Calculated properties

LaMnBi2 (space group P4/nmm) by r²SCAN → bulk modulus 56 GPa
Ba1 S4 Se3 (space group P3) by HSE → calculated least direct gap 2.19 eV
Hg1 O7 Zn6 (space group C2) by DD-RSH-CAM with spin-orbit coupling → calculated excess of the least direct gap over the band gap by DD-RSH-CAM 0.06 eV
Ba3 Cu2 Ni1 (space group Cmcm), (0 1 0) slab, NM calculation by r²SCAN → work function 2.22 eV
KGd(CO3)2 (space group Pmc21) by r²SCAN → volume 12.6 Å³ per atom
C15 Cs1 Nb30 O6 (space group Cm) by r²SCAN → calculated band gap 0.00 eV
Au1 Li11 Mo6 O24 (space group P1), (1 0 -1) slab by r²SCAN → surface energy 0.38 J/m²
TaW2Mo (space group Pmma) by r²SCAN → density 16.45 g/cm³, energy above competing phases 3 meV/atom, cohesive energy 7.50 eV/atom, states at Fermi level 0.40 per eV per atom
K2SbOF5 (space group Cm) by HSE → calculated band gap 5.03 eV
KCuHfS3 (space group Cmcm), (130) surface by r²SCAN → surface energy 0.43 J/m²
Ga1 Pb1 Pt4 Y2 (space group P-3m1), (01-12) slab by GGA-PBEsol → surface energy 1.18 J/m²
In2 Na2 Te3 (space group C2/m) by r²SCAN → bulk modulus 21 GPa
Mg2 P2 Sr1 (space group P-3m1), (01-11) slab by r²SCAN → surface energy 0.62 J/m²
N8 Sc6 W1 (space group Fm-3m) by r²SCAN → volume 11.8 Å³ per atom
GeS (space group P21/m) by r2SCAN+D4 → density 4.05 g/cm³, energy above competing phases 35 meV/atom [expt.: GeS (amorphous): density 3.31 g/cm³ (freshly precipitated powder)]
Br4 Mg1 Rb2 (space group I4/mmm) by r2SCAN+rVV10 → energy of formation -1.88 eV per atom
Al1 Pt1 Y1 (space group Pnma) by r²SCAN → spin polarisation of the current, negative for the minority spin 0.00 %, lowest plasma frequency of any direction 2.88 eV, highest plasma frequency of any direction 3.87 eV, resistivity times mean free path 19.2 10⁻¹⁶ Ω m², resistivity times mean free path, along the best axis 16.7 10⁻¹⁶ Ω m², resistivity times mean free path, along the worst axis 25.4 10⁻¹⁶ Ω m²
Hg4 S3 Se1 (space group Pmn2_1), H in an interstitial position by r2SCAN+rVV10, against HSE06's band edges → formation energy of interstitial H⁺ at the valence-band top 0.28 eV
Fe1 Mn5 (space group Cmmm) by r²SCAN → largest atomic moment 3.55 μB, magnetisation 0.00 T, size of the spin polarisation at Fermi level 0.00 %, lead of parallel spins over the best other order -178 meV per magnetic atom
Ba1 O7 Si3 (space group Ama2), (1 1 0) slab by r²SCAN → surface energy 1.74 J/m²
Cu1 La1 O1 Te1 (space group P4/nmm), (1 0 2) slab by r²SCAN → ionization potential 3.58 eV
Ca2 F6 Pb1 (space group P-6) by r2SCAN+rVV10 → volume 12.9 Å³ per atom
Ca2 Mg1 Se2 Te1 (space group Immm), (0 0 1) slab by r2SCAN+rVV10 → surface energy 0.50 J/m²
UOCl4 (space group I4/m) by r²SCAN → density 3.81 g/cm³, energy above competing phases 21 meV/atom, cohesive energy 4.33 eV/atom
N32 Ti15 Zn17 (space group P1) by r²SCAN (remark: the magnetic order is undecided) → largest atomic moment 0.33 μB, magnetisation 0.03 T, size of the spin polarisation at Fermi level 82 %, lead of parallel spins over the best other order 0.0 meV per magnetic atom
Ra4CuAsS3 (space group P-3m1) by r²SCAN → volume 33.0 Å³ per atom
LiLa3SnTe3 (space group P21/m), element: Li by r2SCAN, harmonic → lowest optical phonon at Γ (negative if imaginary) by r2SCAN 37 cm⁻¹, highest phonon at Γ without the LO shift by r2SCAN 203 cm⁻¹, lowest phonon among the waves that double the cell (negative if imaginary) by r2SCAN 14 cm⁻¹, most imaginary phonon (negative, or 0 if there is none) by r2SCAN 0 cm⁻¹, top of the phonon spectrum by r2SCAN 212 cm⁻¹, mean phonon frequency by r2SCAN 99 cm⁻¹
Al3 Fe4 Zn1 (space group I4/mmm) by revTPSS → net moment 0.00 μB per atom
ScTi3Sn7SbO16 (space group C2/m) by r²SCAN → energy above competing phases 45 meV/atom
Cd2V2O7 (space group I41md), (213) surface by r2SCAN+U (remark: may be polar) → surface energy 0.96 J/m²
M'-fergusonite HoTaO4 by r²SCAN → density 9.40 g/cm³, energy above competing phases -69 meV/atom
YZnF5 (space group C2/c) by r²SCAN → hole self-trapping energy 1.19 eV, depth of the self-trapped hole's level 2.84 eV